{"formula": "MgO", "case": "substitutional Pt impurity at the Mg site, charge -1, spin 1/2, about D4h symmetry, nucleus: Mg with 6 O at 1.89 to 2.14 Å, 4.34 Å from the atom with the most spin, mean of 2 alike", "xc": "PBEsol on HSE06 geometries", "²⁵Mg quadrupolar coupling constant CQ [MHz]": -14.4, "atomic spin population (Voronoi partitioning) [electrons]": -0.001}